Task: estimate the HISS result for interstitial Ga atom in the vicinity of the a-Al$_{2}$O$_{3}$/a-InGa$_{3}$Zn$_{2}$O$_{8}$ interface (6.8 Å into the amorphous InGa3Zn2O8 from interface 1, bonded to 4 O at charge +3, bonded to 1 In + 3 O at charge +1) (remark: one site in one model; a metastable level in HSE06; includes a wider rearrangement of the stack; not converged with the cell's size; the same calculation in HSE06 missed its lab check).
Answer: transition level above valence band of amorphous InGa3Zn2O8 (+2/+1) 2.12 eV